Calculated properties

- a-InGaZnO4, O atom (bonded to 1 In, 1 Ga and 1 Zn at 1.83 to 2.18 Å), defect-free, melt-quenched sample 4: r²SCAN (remark: such values missed their lab check; a learned potential made the glass) ¹⁷O NMR quadrupolar coupling parameter C_Q 5.27 MHz, electric-field-gradient (EFG) asymmetry η 0.13